Simulation summary

[r²SCAN+rVV10] titanium nitride (100) (Fm-3m)/silicon triboride (110) (Imma): shortest distance across = 1.55 Å, interface dipole = -1.72 eV
[r²SCAN+rVV10] titanium nitride (100) (Fm-3m)/zinc sulfide (110) (F-43m): shortest distance across = 2.64 Å, interface dipole = -1.19 eV
[r²SCAN+rVV10] Cmc21 Sr2Nb2O7(010) on Cmcm Al2TiO5(010): work of separation = 0.542 J/m², shortest distance across = 1.86 Å, interface dipole = -0.803 eV
[r2SCAN meta-GGA] Sc2BO (P-3m1): net moment = 0.00 μB/atom
[r²SCAN+rVV10] gold(100) (Fm-3m)/Mn2Au(001) (I4/mmm): work of separation = 3.56 J/m², shortest distance across = 2.65 Å, contact potential = 1.21 eV
[r²SCAN+rVV10] R-3m PdCoO2(01-12) on P63mc GaN(0001)A: shortest distance across = 1.94 Å, interface dipole = -0.454 eV
[r2SCAN meta-GGA] Ca4SnSb3 (calcium tin antimonide) (P3m1): volume = 32.6 Å³/atom
[r²SCAN+rVV10] magnesium(10-11) (P63/mmc)/titanium digermanide (111) (Fddd): work of separation = 1.66 J/m², shortest distance across = 2.51 Å, contact potential = -0.566 eV